Calculated properties

compound; space group; case; method; remark; result
amorphous In-Zn-O with In:Zn = 2:1; -; O atom (neighbours In at 2.09 Å (which has 5 O), In at 2.10 Å (5 O), Zn at 2.11 Å (5 O), In at 2.20 Å (5 O)), no defects, quench #3, broadening = 1 eV, energy calibrated to expt. ZnO peak; r2SCAN with half a core hole; "such values missed their lab check; a learned potential made the glass"; "E_onset (O K-edge, σ = 0.25 Mb) 531.46 eV; centre of gravity of the oxygen K-edge X-ray absorption spectrum over 528–548 eV 538.34 eV; oxygen K-edge absorption peak energy (1st of 2 peaks) 533.7 eV; energy of the 2nd of 2 peaks in the O K-edge XANES 536.5 eV"
monoclinic HfO2; -; (Li_{i} + In_{Hf}) complex, +1 charge state, S = 1/2, symmetry close to C1; PBEsol on HSE06 geometries; -; "total hafnium spin population -0.03 electrons; total indium spin population 0.01 electrons; total lithium spin population 0.00 electrons; total oxygen spin population 1.03 electrons"
bixbyite In2O3; -; Cr_{In}, charge +2, spin 1/2, on the In site with 6 O at a mean 2.19 Å, about C2 symmetry, nucleus: O with 1 Cr at 1.82 Å and 3 In at 2.32 to 2.36 Å, 1.82 Å from the atom with the most spin, mean of 2 alike; DD-PBE0 on HSE06 geometries; the sign means little, as η is near 1; ¹⁷O CQ 3.64 MHz
am-InGaZnO4 with a surface OH concentration of 6.9 per nm²; -; Hf atom (bonded to 4 N, and to O of the surface) of intact adsorbed Hf(NEtMe)4, at a coverage of 0.43/nm²; r2SCAN on r2SCAN+rVV10 geometries; "one small patch, and a learned potential made the glass; the surface is metastable, as it has a lower form; at best metastable, as a reacted form is lower"; "ground-state q_Bader(Hf) 2.40 e; Bader charge of Hf with the core hole (hole charge included) 2.39 e; Bader electrons gained by the adsorbate upon core-hole creation (overestimates the charge transfer) 0.18"
MgAl2O4 glass; -; one Ar atom, guest in the most stable position of one cell, its centre 2.42 Å from the nearest atom of the empty glass, nearest guest–host pair Ar–O at 2.67 Å; r2SCAN on r2SCAN+rVV10 geometries; "not checked against measurements; a learned potential made the glass; bonds of the glass change"; ΔE_sol (free gas → dissolved state, negative if exothermic) 1.68 eV
ordered In0.5Ga0.5As; -; In recoil, ZB with CuAu ordering, 4 As nearest neighbours, 144-atom cell, 0 K, PKA direction ~3° off [111], 2° off the nearest-neighbour bond, straight-line miss distance 0.1 Å at the As atom 2.6 Å ahead, single run at 10.9 eV; PBEsol on r2SCAN geometries; not checked against measurements; trajectory maximum of E_pot − E_pot(perfect crystal) 7.74 eV
MgO; Fm-3m; Na on Mg's site next to Ti on Mg's site, charge -1, spin 1, about C2v symmetry, nucleus: O with 6 Mg at 2.08 to 2.13 Å, 4.72 Å from the atom with the most spin, mean of 4 alike; DD-PBE0 on HSE06 geometries; -; "¹⁷O isotropic hyperfine coupling constant -0.25 MHz; anisotropic part b of the ¹⁷O hyperfine interaction (A∥ = a_iso + 2b) -0.12 MHz; ¹⁷O CQ 0.23 MHz; spin density integrated over the atom's Voronoi cell 0.001 electrons"
F⁻ attack, with NH4⁺, on the Si-Si bond of SiF2-Si in water, at an edge site of a ten-atom Si cluster capped with H that models a Si(100) surface; -; 3 extra explicit H2O, [preassociated etchant] = 1 M, associative mechanism; PBE0-D3(BJ)/SMD//B3LYP-D4; "this method missed its lab check; no saddle was found, so a constrained structure stands in for it; in ωB97M-V/SMD it lies below a neighboring minimum, so is no barrier from that side"; ΔG(TS2, Si–Si cleavage) vs. separated reactants at 25 °C 41.3 kJ mol⁻¹
unsupported (0001) nanosheet of 10 cation layers taken from the wurtzite polymorph of AlN (P6_3mc); -; clean slab; r2SCAN+rVV10; "this method missed its lab check; the relaxation didn't fully converge"; "Δd_2,3/d_bulk (cation layers counted from the positive-polarization face) -0.6 %; Δd_3,4/d_bulk (cation layers counted from the positive-polarization face) -0.6 %; Δd_4,5/d_bulk (cation layers counted from the positive-polarization face) -0.6 %; Δd_5,6/d_bulk (cation layers counted from the positive-polarization face) -0.6 %; Δd_6,7/d_bulk (cation layers counted from the positive-polarization face) -0.6 %"
silicon on Co sites in the B20 CoSi(001) / Ti-terminated TiN(111) coincidence interface; -; antisite substitution at the most open Co site, coverage one antisite per 1.15 nm², 6:15 surface-cell coincidence, twist 0°, TiN strained 1.5%/-2.4%; r2SCAN meta-GGA; "not checked against measurements; an idealized interface, with no sites tried inside the TiN; r2SCAN probably overstates its magnetism; the host has moments that may be an artifact; the interface was relaxed in a higher electronic state"; E_seg relative to a substitutional site in bulk CoSi (negative if bound) -1.64 eV
amorphous SiO2 with a monoclinic HfO2(001) overlayer; -; "O atom (bonded to 1 Si at 1.62 Å and 2 Hf at 2.08 to 2.48 Å; 2.8 Å from the defect's centre; 0.2 Å into the monoclinic HfO2 from the interface) at an O vacancy (charge 0; 0.6 Å into the amorphous SiO2 from the interface) in a stack"; HSE06 ΔSCF; "atoms' shifts narrowly missed their lab check; one small model of the interface"; ΔEB(O 1s) relative to the average inside defect-free monoclinic HfO2 0.41 eV
bare (-111) surface of monoclinic ZrO2; -; "C atom (in C3H7O; bonded to H, O and 2 C) of reacted Ti(OiPr)4 (split into C9H21O3Ti (on O and Zr) and C3H7O (on Zr)), at a coverage of 0.56/nm²"; r2SCAN ΔSCF on r2SCAN+rVV10 geometries; "its lab check passed, but had no case like this; other products may be lower"; C 1s BE (vs. E_vac of the adsorbate-free surface, one-point calibration to experiment) 291.07 eV
bare θ-TaN(0001), ending in Ta; -; "surface Ta atom (bonded to 3 N, and to Cl of the adsorbate; level with the adsorbate-free surface's top heavy atom; one of 2 alike) beside reacted SiMe3Cl (split into C2H6Si (on Ta), CH3 (on Ta) and Cl (on Ta)), coverage 1.12 per nm²"; PBEsol ΔSCF on r2SCAN+rVV10 geometries; "its lab check passed, but had no case like this; the surface is metastable, as it has a lower form; its calibration, in a metal, may not carry over; other products may be lower"; Ta 4f7/2 binding energy (referenced to the Fermi level, calibrated to one measured line) 22.68 eV
5-atom Al cluster on the clean TiSi2 (C54) (001) surface; -; no reaction with the surface; RPBE; "the same calculation in r2SCAN+rVV10 missed its lab check; the thin slab distorts; the surface is metastable, as it has a lower form"; energy of the heaped or upright form relative to the flat-lying form 1.05 eV
amorphous phase of In-Ga-Zn-O with 4:1:1 cation stoichiometry; -; "In atom (bonded to 5 O; 3.37 Å from the defect) at an O vacancy with one H 4.1 Å away (charge -1; as H on metal; the missing O was bonded to 3 In and 1 Ga; the metals nearest to the vacant site are In at 1.6 Å, In at 1.7 Å, In at 2.5 Å, In at 3.3 Å and In at 3.4 Å)"; HSE06 on r2SCAN geometries; "such values missed their lab check, which had only other elements; a learned potential made the glass; it may ionize in a larger cell; metals trap two of the electrons, and in HSE06 such forms are almost never as stable as charge +1"; ¹¹⁵In quadrupole coupling C_Q (eQV_zz/h) 187 MHz
ZrC; Fm-3m; Au on Zr's site, rich limits set by the pure elements or spontaneous vacancies, ignoring other compounds; PBEsol on r2SCAN geometries; not checked against measurements; "defect formation energy of dissolved Au, Zr-rich chemical potentials, bulk Au reference 5.98 eV; defect formation energy of dissolved Au, C-rich chemical potentials, bulk Au reference 5.01 eV"
Si0.5Ge0.5(100) surface with OH bound to the Si atom and H to the Ge atom of each dimer, on alternating sides of the row; -; "Si atom (in C3H9Si; bonded to 3 C, and to O of the surface) of reacted SiHMe3 (split into C3H10OSi (with OH from the slab, with no bond to the surface) and H (on Si)), at a coverage of 0.82/nm²"; PBEsol ΔSCF on r2SCAN+rVV10 geometries; "its lab check passed, but had no case like this; one random arrangement of the alloy; other products may be lower"; "Si 2p3/2 BE (vs. E_vac of the adsorbate-free surface, one-point calibration to experiment) 105.10 eV; Si 2p3/2 chemical shift referenced to the substrate's own Si 2p3/2 line 1.33 eV"
alpha-Al2O3; -; Re_{Al}, overall spin moment 1 μB when the defect charge is -1, 0 μB when it is -2; DD-r2SCAN; such values missed their lab check; "vertical emission energy for radiative electron capture at charge state -1 0.61 eV; E_abs for electron photoemission to the conduction band from q = -2 (vertical) 3.07 eV; Eem for hole capture at q = -2 (vertical, if radiative) 7.07 eV; vertical optical ionization energy, hole to the valence band, initial charge state -1 9.54 eV"
diamond cubic Si; -; (Ni_{i} + Se_{Si}) complex, charge +1, spin 1/2, about Cs symmetry, nucleus: Si with 4 Si at 2.35 to 2.36 Å, 9.17 Å from the atom with the most spin; HSE06 hybrid DFT; "probably depends on the cell's size; the isotropic part lacks core polarization"; "isotropic part of the ²⁹Si hyperfine tensor -15.6 MHz; anisotropic part b of the silicon-29 hyperfine interaction (where A∥ = a + 2b) -0.89 MHz"
cubic SrTiO3 (Pm-3m) with W/(W+Ti) = 6.25% (1.0×10²¹ cm⁻³); -; periodic arrangement of neutral dopant atoms, cell size and shape as in the undoped r2SCAN bulk; r2SCAN meta-GGA; not checked against measurements; "average linear lattice strain if the cell were allowed to relax 0.179 %; doping-induced linear strain coefficient β (ε = βN) 1.71 Å3; calculated Eg(strained) − Eg(unstrained) for the dopant-induced lattice strain alone -0.012 eV"
parallel bilayer GaSe with AbbA BccB stacking; -; biaxially strained by -4%, stacking written from the bottom layer up, anion sites capitalized; rev-vdW-DF2; not checked against measurements; "valence band edge referenced to the upper vacuum level -5.895 eV; E_CBM − E_vac (top side) -3.874 eV"
3C-SiC; F-43m; Au on Si's site, 3C polytype, charge +1, spin 1, about C1 symmetry, nucleus: Au with 4 C at 2.10 to 2.12 Å, part of the defect, 2.12 Å from the atom with the most spin; DD-PBE0 on HSE06 geometries; the ground state is unsure; spin density integrated over the atom's Voronoi cell 0.365 electrons
the gas-phase ligand exchange WH3Br2 + SiH4 → WH4Br + SiH3Br; -; -; r2SCAN-D4//ωB97X-D3(BJ); "not checked against measurements; the saddle lies below the separated products; strong spin-orbit coupling is left out"; enthalpy barrier at 298 K with respect to the free reactants on the doublet potential energy surface 48.1 kJ mol⁻¹
single H atom on a freestanding 1H-MoS2 monolayer with one S vacancy in the top surface; -; transition-state structure for through-plane transport; RPBE-D3(0) on r2SCAN+rVV10 geometries; -; total spin moment Ms 1 μ_B
solid SbBr3; -; molecular crystal, space group Pnma, 4 formula units per primitive cell; rev-vdW-DF2; "this method missed its lab check on differences between like compounds; melting and decomposition are ignored; the crystal's vibrations may need more k-points; this functional's sublimation energies depend on the pseudopotentials"; "log10 vapour pressure (Pa) at 25 °C -0.6; log10 vapour pressure (Pa) at 50 °C 0.5; log10 vapour pressure (Pa) at 100 °C 2.3; log10 vapour pressure (Pa) at 150 °C 3.7; temperature for a sublimation pressure of 1 Torr 367 K"
gas-phase dissociative electron attachment e⁻ + AcOtBu → OtBu + CH3CO⁻; -; parent molecule: tert-butyl acetate; CCSD(T)//ωB97X-D3(BJ); not checked against measurements; thermochemical onset at 0 K 3.81 eV
the gas-phase ligand exchange AlHF2 + AlH3 → AlH2F + AlH2F; -; -; collision-limit rate theory on CCSD(T)//ωB97X-D3(BJ); "not checked against measurements; no saddle was found, and the real rate may be far lower; the pair may be trapped as a complex"; "decadic logarithm of an upper limit on the reaction rate constant in cm³ per molecule per second at 100 °C in the high-pressure limit -9.4; decadic logarithm of an upper limit on the reaction rate constant in cm³ per molecule per second at 200 °C in the high-pressure limit -9.4; decadic logarithm of an upper limit on the reaction rate constant in cm³ per molecule per second at 300 °C in the high-pressure limit -9.4; decadic logarithm of an upper limit on the reaction rate constant in cm³ per molecule per second at 400 °C in the high-pressure limit -9.3"
the aqueous cleavage of the Zn-S bond of Zn(OH)(H2O)2-SH (a cluster model of ZnS) by HCl; -; 3 further explicit waters, etchant at 1 mol/L, its parts already together, a path on which the metal first binds the new group; ωB97M-V/C-PCM//B3LYP-D4; "this method missed its lab check; the change with temperature is unreliable; the metal has fewer neighbors than in many solids, so may react far more easily than its film; the metal may hold too few waters; ωB97M-V's barriers on metals are below measured ones"; log10(k_Eyring/s⁻¹) per bond at 80 °C with 1 mol/L pre-associated etchant 4.1
YAG (Y3Al5O12); -; Ni_{i}; HSE06 hybrid DFT; -; "nearest-neighbor Ni-O distance (charge state +3) 1.73 Å; nearest-neighbor Ni-O distance (charge state +2) 1.86 Å; nearest-neighbor Ni-O distance (charge state +1) 1.86 Å; nearest-neighbor Ni-O distance (charge state 0) 1.78 Å"
fluorine substituting for oxygen in amorphous indium gallium zinc oxide (In:Ga:Zn = 1:4:1); -; at the oxygen position bound to gallium at 1.82, 2.03 and 2.18 Å and to indium at 2.34 Å before defect formation; HISS; "a learned potential made the glass; not checked against measurements; one site in one model"; "ΔE_rxn of O vacancy filling (½F2 reference, charge 0 → +1, EF = EC, negative when favored) -4.18 eV; ΔE_rxn of O vacancy filling (½F2 reference, charge +2 → +1, EF = EC, negative when favored) -5.51 eV"
Fe2/MoS2 monolayer, freestanding, with 1 in 16 top S atoms vacant; -; lowest-energy 3D or upright configuration; r2SCAN+rVV10; -; "minimum Fe-Fe interatomic distance in the cluster 2.22 Å; shortest adsorbate–S(surface) distance 2.25 Å; overall charge state of the cluster from Bader charge analysis 0.74 e; net Hirshfeld spin moment of the cluster 6.6 μ_B; adhesion energy relative to the free cluster frozen in its supported geometry (positive = bound) 2.49 eV"
bare (111)-oriented platinum surface; -; ordered monolayer of the sulfonic acid C4H10O3S (R-SO3H → RSO3* + ½ H2, R = butyl), Γ = 4.28 molecules nm⁻², 2/cell; rev-vdW-DF2; "this kind of calculation missed its lab check; such changes were mostly too negative; includes a rearrangement of the surface"; Φ_coated − Φ_uncoated -1.38 eV